Formula & Symmetry & Case & Theory & Remark & Result \\
\hline
ZnGaInO4 & P2/m & (V_{Zn}–Sn_{Ga}) defect complex, Ga and Zn ordered in rows, charge 0, spin 1/2, about C1 symmetry, nucleus: Ga with 5 O at 1.86 to 2.18 Å, 4.46 Å from the atom with the most spin & r2SCAN on HSE06 geometries & this charge is never the stable one & nuclear quadrupole coupling constant (NQCC) of gallium-69 14.6 MHz; net spin within the atom's Voronoi cell 0.000 electrons \\
wurtzite GaN & P63mc & point defect Cr_{Ga}, charge 0, spin 3/2, about C1 symmetry, nucleus: Ga with 4 N at 1.95 to 1.96 Å, 3.2 Å from the atom with the most spin, mean of 2 alike & DD-PBE0 on HSE06 geometries & - & nuclear quadrupole coupling constant (NQCC) of gallium-69 2.81 MHz; net spin within the atom's Voronoi cell 0.009 electrons \\
monoclinic Ga2O3 & - & (V_{Ga}–F_{O}) defect complex, charge +1, spin 3/2, on the Ga site with 4 O at a mean 1.84 Å and the O site with 3 Ga at a mean 1.91 Å, about Cs symmetry, nucleus: Ga with 6 O at 1.91 to 2.06 Å, 3.42 Å from the atom with the most spin, mean of 2 alike & PBEsol on HSE06 geometries & the ground state is unsure; the sign means little, as η is near 1 & nuclear quadrupole coupling constant (NQCC) of gallium-69 9.78 MHz \\